First-principles data

HSEsol gives CdKSb (space group #187) a V/N of 34.6 Å3/atom.

LDA gives MnMgSe₂ (space group #122) a theoretical density of 4.18 g/cm^3.

r2SCAN gives Rh₄Mn₃Lu (space group #229) a heat of formation of -0.56 eV per atom.

HSE06 predicts that Lu₂Ba₂S₅ (space group #63) has a calculated smallest valence-to-conduction band separation at the same k-point of 2.53 eV.